Relaxed structures from a DFT study of these cases:
- an O vacancy with added 2 H near the interface of monoclinic HfO2(001) on amorphous SiO2
- an O vacancy near the interface of monoclinic HfO2(001) on amorphous SiO2

They can include metastable forms and reference structures, such as a clean host or a free molecule. Learned potentials proposed many of the starting structures, and made any amorphous part.

A periodic cell (H2Hf50O177Si39, charge +1, net moment 1 μB), relaxed in r2SCAN:
268
Lattice="11.4649 0 0 0.1224 11.5557 0 0 0 26.6217" pbc="T T T"
O 10.485 1.858 0.105
O 0.533 4.097 0.052
O 2.888 8.659 0.102
O 7.94 8.848 0.109
O 3.443 11.335 0.087
O 1.187 6.745 0.222
O 6.154 4.173 0.301
O 2.782 2.312 0.515
O 9.646 5.314 0.533
O 0.592 9.328 0.526
O 7.448 0.266 0.636
Hf 5.676 11.414 0.678
O 5.474 7.017 0.757
Hf 3.561 6.795 0.944
Hf 9.999 9.033 0.976
Hf 0.78 2.254 1.214
Hf 7.761 4.51 1.238
Hf 9.126 0.802 1.401
Hf 4.728 3.206 1.378
Hf 2.414 10.12 1.55
Hf 0.139 5.6 1.582
Hf 6.834 8.004 1.675
O 1.192 0.332 1.774
O 8.307 2.705 1.808
O 3.616 4.917 1.753
O 5.861 9.74 1.89
O 10.639 7.373 2.008
O 5.483 1.471 2.37
O 10.14 10.71 2.411
O 0.922 3.792 2.543
O 7.763 6.183 2.472
O 3.301 8.374 2.574
O 10.819 1.772 2.738
O 8.623 8.691 2.725
O 6.303 4.047 2.825
O 1.682 6.294 2.83
O 3.872 10.992 2.771
O 3.556 2.876 3.233
O 10.344 5.142 3.245
O 8.156 0.582 3.299
O 1.263 9.762 3.282
O 5.902 7.6 3.502
Hf 0.223 0.025 3.646
Hf 7.156 2.319 3.68
Hf 2.636 4.642 3.689
Hf 9.508 6.993 3.71
Hf 4.849 9.369 3.739
Hf 3.995 1.076 4.019
Hf 10.872 3.376 4.147
Hf 1.788 7.954 4.125
Hf 8.682 10.32 4.094
Hf 6.336 5.71 4.171
O 1.953 0.817 4.401
O 8.866 3.083 4.495
O 4.337 5.417 4.479
O 6.667 10.054 4.457
O 11.241 7.588 4.566
O 5.886 1.333 5.044
O 1.325 3.662 5.101
O 8.24 5.948 5.132
O 10.565 10.569 5.053
O 3.667 8.269 5.164
O 11.161 1.489 5.329
O 4.385 10.748 5.345
O 6.613 3.805 5.392
O 2.08 6.106 5.419
O 8.96 8.406 5.377
O 3.617 2.073 5.907
O 1.383 8.995 5.93
O 8.299 11.295 5.945
O 10.518 4.391 5.98
O 5.978 6.616 6.062
Hf 1.612 1.768 6.259
Hf 8.498 4.08 6.341
Hf 10.867 8.654 6.333
Hf 6.297 10.98 6.286
Hf 3.949 6.388 6.368
Hf 9.922 0.438 6.695
Hf 5.337 2.774 6.708
Hf 3.127 9.681 6.733
Hf 0.795 5.099 6.774
Hf 7.723 7.364 6.789
O 2.155 11.475 7.031
O 8.938 2.23 7.082
O 4.394 4.561 7.141
O 6.731 9.139 7.104
O 11.33 6.887 7.229
O 6.24 1.074 7.668
O 1.688 3.386 7.709
O 10.907 10.307 7.655
O 8.608 5.673 7.798
O 4.026 7.988 7.772
O 0.126 1.335 7.929
O 4.809 10.553 7.931
O 7.037 3.661 8.012
O 2.475 5.953 8.042
O 9.369 8.227 8.036
O 8.866 0.12 8.542
O 2.04 9.343 8.52
O 4.316 2.462 8.555
O 11.211 4.761 8.633
O 6.686 7.051 8.703
Hf 7.917 1.894 8.875
Hf 5.683 8.829 8.931
Hf 1.118 11.156 8.854
Hf 3.371 4.248 8.964
Hf 10.26 6.549 9.061
Hf 4.749 0.625 9.28
Hf 0.236 2.934 9.322
Hf 7.141 5.23 9.449
Hf 2.518 7.588 9.44
Hf 9.397 9.855 9.353
O 2.749 0.303 9.65
O 9.668 2.595 9.707
O 7.41 9.555 9.735
O 5.132 4.913 9.888
O 0.552 7.145 9.914
O 11.288 10.168 10.206
O 6.637 0.851 10.277
O 2.076 3.215 10.3
O 4.453 7.758 10.402
O 0.498 1.038 10.52
O 9 5.446 10.472
O 5.142 10.256 10.513
O 7.365 3.31 10.576
O 2.86 5.641 10.637
O 9.708 7.975 10.725
O 4.39 1.628 11.099
O 2.119 8.86 11.114
O 8.969 10.985 11.157
O 11.304 3.933 11.259
Hf 2.361 1.251 11.489
Hf 9.311 3.561 11.478
O 6.744 6.153 11.54
Hf 4.736 5.978 11.626
Hf 7.054 10.477 11.595
Hf 0.152 8.267 11.707
Hf 6.2 2.18 11.84
Hf 10.783 11.518 11.776
Hf 3.849 9.512 11.907
Hf 1.623 4.614 12.018
Hf 8.417 7.098 12.324
O 7.544 8.793 12.405
O 2.968 11.179 12.359
O 5.131 3.83 12.592
O 1.486 6.899 12.603
O 10.975 9.811 12.714
O 2.605 2.907 12.812
O 7.177 0.611 12.954
O 7.981 2.869 13.027
O 4.031 7.761 13.004
O 10.483 6.951 13.097
O 5.437 10.496 13.087
O 0.553 0.679 13.192
O 9.444 4.749 13.325
O 3.353 5.426 13.252
Si 4.04 3.074 13.573
Si 2.761 6.91 13.601
H 9.585 0.867 13.722
O 4.804 1.568 13.654
O 0.581 4.768 13.694
Si 8.261 1.478 13.847
H 8.753 4.444 13.93
Si 10.741 5.603 14.02
Si 5.016 0.006 14.275
O 8.076 6.821 14.314
O 1.568 9.811 14.264
Si 0.781 11.27 14.486
O 3.796 3.483 15.072
O 2.343 7.408 15.084
O 3.889 10.969 15.063
O 10.79 10.955 15.161
O 8.011 1.763 15.426
O 6.087 0.182 15.463
Si 1.597 8.782 15.537
O 8.958 9.014 15.485
O 10.534 5.452 15.603
O 1.516 0.43 15.683
Si 8.176 7.595 15.723
O 11.512 8.539 15.912
Si 10.328 9.663 16.028
O 6.712 7.848 16.337
Si 2.872 11.122 16.297
Si 6.728 1.356 16.369
Si 4.441 3.57 16.539
O 5.798 2.675 16.557
O 2.374 9.614 16.702
O 4.67 5.146 16.775
O 8.929 6.809 16.955
Si 10.227 5.874 17.146
O 3.422 0.346 17.525
O 10.145 10.134 17.544
O 3.331 3.006 17.554
O 4.528 7.701 17.624
O 11.497 6.672 17.736
Si 6.048 8.281 17.739
O 7.088 0.757 17.817
Si 4.126 6.154 17.929
O 6.276 9.865 17.869
O 2.541 6.021 18.099
O 10 4.65 18.216
Si 3.008 1.665 18.387
O 1.441 1.576 18.718
Si 1.161 6.366 18.849
Si 6.956 11.014 18.786
O 6.644 7.63 19.114
Si 9.999 10.484 19.104
O 4.906 5.66 19.256
O 10.666 0.294 19.431
O 8.403 10.609 19.413
O 3.956 1.704 19.675
Si 10.689 4.332 19.689
O 0.648 5.108 19.726
O 1.355 7.672 19.753
Si 0.301 1.393 19.858
O 5.863 11.284 19.942
O 10.949 2.772 19.958
Si 6.116 6.403 20.028
O 10.713 9.31 19.967
O 7.354 5.417 20.298
O 1.77 10.121 20.498
Si 0.702 8.891 20.56
Si 4.769 0.768 20.707
O 9.777 4.843 20.923
O 1.078 0.979 21.239
O 5.809 1.709 21.494
Si 8.304 4.996 21.54
O 5.471 6.822 21.465
O 3.606 0.03 21.594
Si 2.133 11.244 21.626
O 5.211 4.197 21.981
O 7.734 3.575 22.136
O 0.517 8.468 22.111
Si 6.229 2.992 22.359
Si 5.031 5.707 22.557
O 8.277 6.18 22.674
O 3.54 5.841 23.102
O 1.675 10.618 23.07
Si 0.721 9.333 23.455
O 6.05 2.467 23.891
O 5.993 5.84 23.854
Si 7.391 6.605 23.983
O 10.751 9.8 24.005
O 7.123 8.173 24.249
O 10.122 0.709 24.333
O 11.229 2.999 24.413
O 1.713 4.683 24.364
O 8.259 10.438 24.514
O 3.522 1.444 24.586
Si 3.222 5.186 24.558
O 1.336 8.4 24.619
O 10.716 5.52 24.759
Si 9.788 10.784 24.822
Si 4.805 2.437 24.897
O 4.146 3.901 24.94
Si 0.332 4.37 25.061
Si 11.083 1.627 25.204
O 8.147 6.031 25.305
Si 7.265 9.416 25.295
O 1.119 1.089 25.678
O 3.455 6.236 25.708
O 5.93 10.194 25.726
Si 9.687 6.226 25.778
Si 2.754 1.107 25.976
O 10.144 7.734 26.017
Si 1.386 8.228 26.213
O 5.217 1.836 26.369
O 9.961 10.792 26.442

A periodic cell (H2Hf50O177Si39, charge +1, net moment 1 μB), relaxed in r2SCAN:
268
Lattice="11.4649 0 0 0.1224 11.5557 0 0 0 26.6217" pbc="T T T"
O 0.532 4.082 0.046
O 10.489 1.839 0.095
O 2.889 8.646 0.093
O 7.944 8.847 0.107
O 3.449 11.323 0.086
O 1.185 6.733 0.215
O 6.15 4.163 0.293
O 2.785 2.298 0.514
O 9.655 5.3 0.533
O 0.596 9.315 0.517
O 7.454 0.258 0.624
O 5.473 7.013 0.75
Hf 5.681 11.406 0.674
Hf 3.562 6.785 0.941
Hf 10.003 9.023 0.969
Hf 0.782 2.241 1.207
Hf 7.761 4.501 1.224
Hf 9.129 0.793 1.392
Hf 4.729 3.196 1.374
Hf 2.416 10.107 1.543
Hf 0.142 5.587 1.575
Hf 6.837 7.996 1.666
O 1.195 0.319 1.77
O 8.312 2.697 1.802
O 3.619 4.906 1.751
O 5.866 9.734 1.889
O 10.644 7.362 2.001
O 5.487 1.46 2.368
O 10.143 10.701 2.404
O 0.927 3.78 2.538
O 7.763 6.175 2.454
O 3.304 8.365 2.569
O 10.823 1.76 2.733
O 8.626 8.682 2.719
O 6.307 4.037 2.815
O 1.686 6.284 2.825
O 3.872 10.98 2.77
O 3.56 2.865 3.233
O 10.345 5.128 3.236
O 8.155 0.571 3.287
O 1.265 9.75 3.278
O 5.905 7.592 3.493
Hf 0.227 0.014 3.641
Hf 7.158 2.308 3.672
Hf 2.639 4.631 3.685
Hf 9.513 6.983 3.698
Hf 4.853 9.36 3.735
Hf 3.996 1.064 4.016
Hf 10.877 3.365 4.139
Hf 1.791 7.943 4.12
Hf 8.688 10.314 4.087
Hf 6.336 5.701 4.155
O 1.955 0.806 4.398
O 8.872 3.055 4.498
O 4.338 5.406 4.473
O 6.675 10.043 4.457
O 11.244 7.58 4.56
O 5.887 1.325 5.04
O 1.329 3.647 5.099
O 8.237 5.94 5.106
O 10.569 10.558 5.051
O 3.67 8.257 5.16
O 11.163 1.478 5.331
O 4.391 10.735 5.343
O 6.616 3.795 5.379
O 2.082 6.092 5.416
O 8.965 8.401 5.368
O 3.618 2.057 5.908
O 1.39 8.981 5.93
O 8.305 11.31 5.936
O 10.521 4.395 5.958
O 5.978 6.609 6.048
Hf 1.614 1.752 6.259
Hf 8.503 4.077 6.325
Hf 10.873 8.648 6.324
Hf 6.303 10.975 6.28
Hf 3.95 6.377 6.364
Hf 9.928 0.432 6.703
Hf 5.336 2.769 6.7
Hf 3.137 9.664 6.732
Hf 0.799 5.077 6.768
Hf 7.719 7.364 6.765
O 2.156 11.454 7.024
O 8.982 2.249 7.126
O 4.396 4.551 7.135
O 6.742 9.144 7.103
O 11.34 6.874 7.22
O 6.253 1.068 7.668
O 1.694 3.371 7.709
O 8.596 5.679 7.75
O 10.912 10.301 7.652
O 4.037 7.973 7.77
O 0.136 1.318 7.934
O 4.816 10.548 7.93
O 7.035 3.653 7.985
O 2.476 5.936 8.042
O 9.377 8.224 8.025
O 8.859 0.107 8.546
O 2.057 9.325 8.527
O 4.335 2.458 8.556
O 11.18 4.716 8.615
O 6.685 7.06 8.677
Hf 1.135 11.138 8.848
Hf 7.896 1.888 8.869
Hf 5.691 8.831 8.934
Hf 3.369 4.237 8.969
Hf 10.268 6.545 9.028
Hf 4.763 0.617 9.284
Hf 0.253 2.913 9.332
Hf 9.397 9.841 9.349
Hf 7.106 5.233 9.401
Hf 2.533 7.563 9.449
O 2.767 0.306 9.626
O 7.421 9.553 9.742
O 9.674 2.503 9.791
O 5.124 4.922 9.868
O 0.564 7.089 9.908
O 11.309 10.115 10.193
O 6.664 0.846 10.287
O 2.076 3.194 10.297
O 8.979 5.432 10.349
O 4.465 7.752 10.402
O 0.521 0.991 10.523
O 7.349 3.332 10.541
O 5.154 10.25 10.52
O 2.871 5.612 10.65
O 9.723 7.919 10.728
O 4.408 1.614 11.096
O 2.126 8.803 11.13
H 9.712 1.7 11.236
O 11.295 3.876 11.242
O 9.009 10.951 11.187
Hf 2.385 1.241 11.479
Hf 9.264 3.785 11.499
O 6.759 6.132 11.53
Hf 4.751 5.949 11.64
Hf 7.067 10.456 11.623
Hf 0.153 8.171 11.716
Hf 6.232 2.18 11.838
Hf 10.855 11.384 11.778
Hf 3.86 9.48 11.905
Hf 1.603 4.594 12.054
O 2.944 11.141 12.316
Hf 8.431 7.059 12.411
O 7.537 8.78 12.411
O 5.139 3.84 12.567
O 1.5 6.818 12.591
O 11.035 9.738 12.729
O 2.617 2.892 12.819
O 8.036 2.825 12.944
O 7.201 0.586 12.978
O 4.03 7.719 13.002
O 9.354 4.983 13.075
O 5.423 10.499 13.094
O 0.546 0.676 13.198
O 10.519 7.068 13.204
O 3.352 5.386 13.29
H 9.643 0.967 13.625
O 4.848 1.592 13.634
Si 4.057 3.091 13.568
Si 2.759 6.877 13.612
O 0.47 4.739 13.652
Si 8.285 1.488 13.837
Si 10.603 5.576 13.96
Si 5.029 0.031 14.272
O 1.57 9.852 14.293
O 8.055 6.912 14.366
Si 0.775 11.301 14.519
O 3.861 11.068 15.042
O 3.822 3.466 15.077
O 2.32 7.426 15.069
O 10.76 10.984 15.137
O 8.041 1.735 15.413
O 6.089 0.183 15.472
O 10.405 5.366 15.55
Si 1.603 8.808 15.551
O 8.949 9.073 15.562
O 1.484 0.446 15.738
Si 8.192 7.639 15.786
O 11.527 8.606 15.973
Si 10.332 9.717 16.063
Si 2.876 11.151 16.308
Si 6.751 1.356 16.363
O 6.726 7.851 16.405
O 5.835 2.683 16.549
Si 4.474 3.573 16.542
O 2.432 9.623 16.695
O 4.693 5.151 16.773
O 8.982 6.851 16.987
Si 10.225 5.826 17.096
O 3.43 0.359 17.544
O 3.367 3.012 17.564
O 0.106 6.564 17.599
O 10.181 10.234 17.567
O 4.534 7.703 17.659
O 7.106 0.766 17.816
Si 6.046 8.3 17.787
Si 4.157 6.146 17.943
O 6.268 9.886 17.889
O 2.579 5.996 18.13
O 9.99 4.652 18.226
Si 3.021 1.681 18.403
O 1.452 1.598 18.734
Si 1.167 6.363 18.796
Si 6.961 11.034 18.794
Si 10.002 10.534 19.132
O 6.641 7.669 19.17
O 4.951 5.649 19.259
O 8.404 10.633 19.428
O 10.662 0.34 19.487
O 1.308 7.715 19.647
O 3.957 1.72 19.7
Si 10.69 4.358 19.696
O 0.635 5.158 19.731
Si 0.32 1.424 19.885
O 5.868 11.305 19.947
O 10.982 2.809 19.989
O 10.701 9.349 19.989
Si 6.129 6.414 20.053
O 7.37 5.436 20.323
Si 0.701 8.903 20.53
O 1.773 10.131 20.486
Si 4.772 0.775 20.722
O 9.786 4.857 20.942
O 1.104 0.992 21.256
O 5.815 1.706 21.517
O 5.465 6.82 21.485
O 3.616 0.021 21.603
Si 8.316 5.001 21.561
Si 2.142 11.242 21.626
O 5.218 4.192 21.99
O 7.744 3.576 22.147
O 0.55 8.445 22.08
Si 6.24 2.993 22.372
Si 5.03 5.698 22.569
O 8.283 6.173 22.706
O 3.535 5.827 23.105
O 1.678 10.601 23.063
Si 0.728 9.308 23.432
O 6.063 2.473 23.906
O 5.987 5.828 23.87
Si 7.384 6.593 24.004
O 10.751 9.771 23.975
O 10.14 0.683 24.319
O 7.116 8.161 24.26
O 11.227 2.982 24.407
O 1.705 4.673 24.36
O 8.266 10.424 24.503
O 3.532 1.429 24.584
Si 3.215 5.171 24.558
O 1.335 8.381 24.607
O 10.704 5.501 24.754
Si 9.799 10.758 24.803
Si 4.809 2.429 24.899
O 4.137 3.886 24.943
Si 0.325 4.355 25.055
Si 11.09 1.607 25.195
O 8.136 6.02 25.332
Si 7.269 9.412 25.292
O 1.127 1.077 25.673
O 3.451 6.22 25.709
O 5.934 10.191 25.722
Si 9.685 6.212 25.779
Si 2.761 1.094 25.973
O 10.143 7.721 26.012
Si 1.388 8.215 26.201
O 5.218 1.825 26.372
O 9.971 10.771 26.425

A periodic cell (H2Hf50O177Si39, charge +3, net moment 1 μB), relaxed in r2SCAN:
268
Lattice="11.4649 0 0 0.1224 11.5557 0 0 0 26.6217" pbc="T T T"
O 10.537 1.826 0.119
O 0.555 4.069 0.067
O 2.951 8.621 0.112
O 7.997 8.819 0.085
O 3.498 11.322 0.078
O 1.22 6.726 0.24
O 6.255 4.134 0.29
O 2.86 2.3 0.504
O 9.699 5.326 0.496
O 0.663 9.318 0.529
O 7.524 0.264 0.612
Hf 5.758 11.4 0.621
O 5.524 7 0.782
Hf 3.611 6.774 0.996
Hf 10.066 9.02 0.962
Hf 0.848 2.244 1.208
Hf 7.849 4.502 1.234
Hf 4.807 3.18 1.329
Hf 9.193 0.786 1.395
Hf 2.488 10.111 1.534
Hf 0.19 5.582 1.57
Hf 6.898 8.004 1.652
O 1.265 0.323 1.774
O 8.404 2.705 1.837
O 3.715 4.882 1.773
O 5.934 9.748 1.884
O 10.707 7.362 2.012
O 5.564 1.475 2.35
O 10.215 10.709 2.417
O 0.998 3.791 2.545
O 7.836 6.189 2.46
O 3.38 8.386 2.587
O 8.691 8.697 2.722
O 10.903 1.768 2.755
O 6.392 4.05 2.821
O 1.782 6.293 2.801
O 3.935 10.991 2.78
O 3.629 2.857 3.222
O 10.387 5.12 3.232
O 8.213 0.572 3.288
O 1.328 9.756 3.273
O 5.987 7.615 3.502
Hf 0.307 0.019 3.635
Hf 7.242 2.323 3.663
Hf 2.731 4.629 3.657
Hf 9.581 6.994 3.693
Hf 4.939 9.382 3.727
Hf 4.081 1.076 3.999
Hf 10.956 3.374 4.138
Hf 6.42 5.717 4.139
Hf 1.869 7.955 4.098
Hf 8.769 10.328 4.081
O 2.035 0.824 4.404
O 4.418 5.436 4.462
O 6.758 10.066 4.478
O 8.959 3.021 4.559
O 11.321 7.579 4.57
O 5.97 1.344 5.05
O 1.405 3.667 5.099
O 8.312 5.956 5.121
O 10.645 10.576 5.056
O 3.744 8.281 5.158
O 11.251 1.498 5.368
O 6.706 3.819 5.382
O 2.158 6.122 5.397
O 9.045 8.428 5.378
O 4.471 10.755 5.355
O 3.705 2.078 5.907
O 1.472 9.021 5.912
O 10.601 4.453 5.953
O 6.054 6.649 6.043
O 8.396 11.363 5.952
Hf 1.716 1.778 6.234
Hf 8.593 4.09 6.333
Hf 4.034 6.418 6.322
Hf 10.96 8.698 6.296
Hf 6.396 11.02 6.274
Hf 10.011 0.464 6.713
Hf 5.442 2.79 6.689
Hf 0.881 5.127 6.72
Hf 7.789 7.397 6.75
Hf 3.21 9.699 6.704
O 2.207 11.481 7.027
O 4.455 4.574 7.092
O 6.85 9.197 7.132
O 9.166 2.315 7.247
O 11.464 6.946 7.25
O 10.99 10.331 7.646
O 6.384 1.117 7.702
O 1.751 3.419 7.701
O 8.701 5.723 7.76
O 4.097 8.022 7.759
O 4.906 10.59 7.939
O 0.196 1.345 8.018
O 7.105 3.68 7.97
O 2.549 5.993 8.019
O 9.452 8.242 8.056
O 4.412 2.491 8.546
O 2.102 9.352 8.526
O 8.963 0.154 8.603
O 11.279 4.801 8.603
O 6.748 7.1 8.65
Hf 1.228 11.161 8.848
Hf 3.472 4.291 8.903
Hf 5.751 8.864 8.918
Hf 8.083 1.977 8.976
Hf 10.384 6.598 8.999
Hf 4.929 0.663 9.243
Hf 0.351 2.986 9.278
Hf 7.233 5.269 9.329
Hf 9.422 9.865 9.333
Hf 2.607 7.591 9.408
O 2.881 0.34 9.594
O 5.208 5.029 9.775
O 7.45 9.529 9.82
O 0.609 7.195 10.035
O 11.279 10.346 10.19
O 6.768 0.886 10.326
O 2.149 3.277 10.253
O 9.044 5.67 10.419
O 4.48 7.832 10.377
O 0.654 1.179 10.621
O 7.383 3.48 10.562
O 2.922 5.671 10.591
O 5.201 10.304 10.573
O 9.508 1.917 10.692
O 9.844 8.108 10.837
O 4.541 1.682 11.052
O 11.316 3.933 11.144
O 2.156 8.916 11.125
O 9.013 10.809 11.225
Hf 2.599 1.334 11.359
Hf 9.3 3.846 11.432
Hf 10.491 0.302 11.481
Hf 4.851 6.015 11.521
O 6.825 6.278 11.487
Hf 7.092 10.45 11.692
Hf 6.344 2.255 11.832
Hf 0.315 8.317 11.771
Hf 1.637 4.642 11.946
Hf 3.862 9.605 11.929
Hf 8.573 7.131 12.189
O 2.806 11.227 12.345
O 5.247 3.998 12.422
O 1.574 6.812 12.557
O 7.589 8.785 12.558
O 11.39 10.406 12.684
O 2.695 2.972 12.765
O 7.368 0.63 12.987
O 8.055 2.964 13.02
O 9.363 5.165 13.018
O 4.041 7.782 12.979
O 5.346 10.692 13.149
O 3.446 5.344 13.18
O 10.564 7.229 13.288
Si 4.129 3.388 13.483
O 9.931 1.202 13.577
O 5.043 1.873 13.56
O 0.469 4.784 13.559
Si 2.861 6.82 13.563
Si 8.314 1.617 13.877
Si 10.651 5.663 13.93
O 1.286 9.009 14.067
Si 4.972 0.333 14.228
Si 0.31 10.324 14.226
H 10.525 1.238 14.344
H 7.838 5.647 14.415
O 7.84 6.612 14.495
O 3.503 0.321 14.847
O 3.963 3.658 15.027
O 1.117 11.492 14.995
O 2.533 7.077 15.132
O 10.44 10.061 15.065
O 5.973 0.291 15.482
O 8.044 1.746 15.456
O 10.424 5.378 15.515
Si 1.812 8.459 15.55
Si 2.533 11.256 15.819
O 2.774 9.655 16.033
Si 8.02 7.087 16.095
O 9.22 8.143 16.154
Si 6.71 1.406 16.399
O 0.466 8.399 16.416
Si 10.453 9.119 16.396
O 6.635 7.701 16.546
O 5.826 2.75 16.612
Si 4.428 3.597 16.567
O 4.573 5.143 16.984
O 8.466 5.846 17.032
Si 10.034 5.391 17.115
O 2.433 0.391 17.234
O 3.235 2.907 17.394
O 4.314 7.747 17.592
O 10.303 10.041 17.668
O 7.061 0.747 17.814
O 11.043 6.451 17.812
Si 5.831 8.321 17.81
O 6.157 9.897 17.799
O 2.256 6.087 17.954
Si 3.867 6.216 17.985
O 10.117 4.09 18.092
Si 2.704 1.635 18.234
Si 0.877 6.282 18.796
Si 6.919 10.982 18.756
O 1.278 1.91 18.903
O 6.34 7.768 19.241
Si 9.983 10.477 19.196
O 3.858 1.258 19.267
O 8.371 10.544 19.322
O 10.623 0.317 19.437
O 4.502 5.884 19.428
Si 10.602 4.156 19.69
O 0.542 4.982 19.695
O 1.054 7.617 19.654
Si 0.208 1.403 20.015
O 5.917 11.219 19.989
Si 5.831 6.509 20.122
O 7.055 5.473 20.215
O 10.604 9.365 20.183
O 10.796 2.708 20.347
Si 4.672 0.688 20.541
O 1.737 9.995 20.489
O 9.533 4.918 20.62
Si 0.61 8.82 20.61
O 5.524 1.876 21.204
O 1.033 0.844 21.293
Si 8.11 5.008 21.36
O 3.693 11.536 21.508
O 5.361 6.922 21.611
Si 2.123 11.124 21.611
O 7.594 3.551 21.912
O 5.106 4.282 22.01
O 0.546 8.336 22.147
Si 6.083 3.006 22.197
O 8.18 6.137 22.544
Si 4.977 5.76 22.669
O 1.74 10.493 23.065
O 3.499 5.883 23.235
Si 0.77 9.232 23.472
O 5.992 2.349 23.689
O 6 5.841 23.919
Si 7.42 6.581 23.924
O 10.813 9.739 24.017
O 7.187 8.154 24.204
O 10.197 0.66 24.324
O 11.18 2.99 24.434
O 1.79 4.485 24.41
O 8.326 10.415 24.501
O 3.539 1.407 24.559
Si 3.251 5.097 24.632
O 1.397 8.319 24.636
O 10.847 5.55 24.748
Si 4.851 2.368 24.817
Si 9.855 10.742 24.814
O 4.258 3.856 24.936
Si 0.367 4.326 25.068
Si 11.115 1.604 25.208
O 8.258 6.013 25.194
Si 7.331 9.382 25.259
O 1.165 1.107 25.689
Si 9.766 6.231 25.732
O 5.996 10.162 25.701
O 3.459 6.106 25.819
Si 2.803 1.094 25.965
O 10.209 7.738 26.011
Si 1.445 8.198 26.228
O 5.302 1.793 26.293
O 10.021 10.766 26.44
